Computed values

Within HSE, a Bi substitutional on Y (Bi(Y)) in cubic Y₂O₃ (Ia3̄) (charge -1, spin 1/2, on the Y site with 6 O at a mean 2.28 Å, about C3 symmetry, nucleus: Bi with 6 O at 2.37 to 2.61 Å, part of the defect and with the most spin) (remark: this charge is never the stable one; the isotropic part lacks core polarization) is found to have a ²⁰⁹Bi hyperfine tensor eigenvalue smallest in magnitude of -370 MHz, a ²⁰⁹Bi hyperfine tensor eigenvalue middle in magnitude of -2214 MHz and a largest-magnitude principal value of the ²⁰⁹Bi hyperfine tensor of -2214 MHz.